Calculated properties

[r²SCAN] intermetallic TaPd₉Sn₂ (P4/mmm): electrons per atom (filled shells, Sn 5p) = 2.5, band centre from the Fermi level (filled shells, Sn 5p) = -4.53 eV
[r2SCAN+rVV10] F1 O3 Sb1 Se1 (P2₁/m): electrons per atom (filled shells, O 2p) = 4.9, band centre from the valence band top (filled shells, O 2p) = -3.12 eV, electrons per atom (filled shells, F 2p) = 5.6, band centre from the valence band top (filled shells, F 2p) = -4.14 eV
[r²SCAN] cotunnite SrF₂: electrons per atom (filled shells, F 2p) = 5.8, band centre from the valence band top (filled shells, F 2p) = -0.91 eV
[r²SCAN] lanthanum tantalum nitride (LaTaN₂) (Pnma): electrons per atom (filled shells, La 5d) = 1.7, band centre from the Fermi level (filled shells, La 5d) = -3.42 eV, electrons per atom (filled shells, La 4f) = 0.2, band centre from the Fermi level (filled shells, La 4f) = -2.69 eV, electrons per atom (filled shells, Ta 5d) = 3.1, band centre from the Fermi level (filled shells, Ta 5d) = -3.93 eV
[r²SCAN] intermetallic Sr₂Mg₃Ga₂ (C2/m): electrons per atom (filled shells, Ga 4s) = 1.7, band centre from the Fermi level (filled shells, Ga 4s) = -6.00 eV, electrons per atom (filled shells, Ga 4p) = 3.5, band centre from the Fermi level (filled shells, Ga 4p) = -1.73 eV
[r²SCAN] yttrium silver silicide (Y₂AgSi₂) (P4/mbm): electrons per atom (filled shells, Y 4d) = 2.2, band centre from the Fermi level (filled shells, Y 4d) = -2.17 eV, electrons per atom (filled shells, Ag 4d) = 9.7, band centre from the Fermi level (filled shells, Ag 4d) = -4.99 eV, electrons per atom (filled shells, Si 3p) = 3.1, band centre from the Fermi level (filled shells, Si 3p) = -2.71 eV
[r2SCAN+rVV10] Pb2In3SbS8 (R3m): electrons per atom (filled shells, Pb 6s) = 1.9, band centre from the valence band top (filled shells, Pb 6s) = -6.90 eV, electrons per atom (filled shells, Pb 6p) = 1.5, electrons per atom (filled shells, In 5s) = 0.9, band centre from the valence band top (filled shells, In 5s) = -6.30 eV, electrons per atom (filled shells, In 5p) = 1.6
[r²SCAN] nickel rhodium copper germanide (NiRhCuGe) (F4̄3m): electrons per atom (filled shells, Ni 3d) = 9.0, band centre from the Fermi level (filled shells, Ni 3d) = -2.04 eV, electrons per atom (filled shells, Rh 4d) = 8.5, band centre from the Fermi level (filled shells, Rh 4d) = -3.24 eV, electrons per atom (filled shells, Cu 3d) = 9.7, band centre from the Fermi level (filled shells, Cu 3d) = -3.08 eV
[r²SCAN] antifluorite Li₂Se: electrons per atom (filled shells, Se 4p) = 5.4, band centre from the valence band top (filled shells, Se 4p) = -1.34 eV
[r²SCAN] intermetallic Sr₃Pd₄Al₂ (C2/m): electrons per atom (filled shells, Pd 4d) = 9.5, band centre from the Fermi level (filled shells, Pd 4d) = -3.18 eV, electrons per atom (filled shells, Al 3p) = 2.4, band centre from the Fermi level (filled shells, Al 3p) = -2.53 eV
[r²SCAN] chromium manganese rhodium silicide (CrMnRhSi) (F4̄3m): electrons per atom (filled shells, Si 3p) = 3.0, band centre from the Fermi level (filled shells, Si 3p) = -5.01 eV
[r²SCAN] intermetallic MnAu₇ (I4/mmm): electrons per atom (filled shells, Mn 3d) = 5.4, band centre from the Fermi level (filled shells, Mn 3d) = -3.68 eV, electrons per atom (filled shells, Au 5d) = 9.8, band centre from the Fermi level (filled shells, Au 5d) = -4.51 eV
[r2SCAN+rVV10] C₁₀H₉Br₄N₃Pt (P2₁/m): electrons per atom (filled shells, H 1s) = 0.6, band centre from the valence band top (filled shells, H 1s) = -6.21 eV, electrons per atom (filled shells, Br 4p) = 5.4, band centre from the valence band top (filled shells, Br 4p) = -1.69 eV
[r2SCAN+rVV10] bismuth scandium telluride (BiSc₆Te₅) (C2/m): electrons per atom (filled shells, Te 5s) = 1.7, band centre from the Fermi level (filled shells, Te 5s) = -12.95 eV, electrons per atom (filled shells, Te 5p) = 4.7, band centre from the Fermi level (filled shells, Te 5p) = -4.64 eV
[r²SCAN] barium zinc oxide (Ba₄ZnO) (Cmcm): electrons per atom (filled shells, Ba 5p) = 5.9, band centre from the Fermi level (filled shells, Ba 5p) = -14.44 eV, electrons per atom (filled shells, Zn 3d) = 10, band centre from the Fermi level (filled shells, Zn 3d) = -7.17 eV, electrons per atom (filled shells, O 2p) = 5.3, band centre from the Fermi level (filled shells, O 2p) = -4.05 eV
[r2SCAN+U+rVV10] Ni5(TeO3)4Br2 (C2/c): electrons per atom (filled shells, Ni 3d) = 8.2, band centre from the valence band top (filled shells, Ni 3d) = -2.89 eV, electrons per atom (filled shells, Te 5s) = 1.4, band centre from the valence band top (filled shells, Te 5s) = -8.56 eV, electrons per atom (filled shells, Te 5p) = 1.9, band centre from the valence band top (filled shells, Te 5p) = -4.48 eV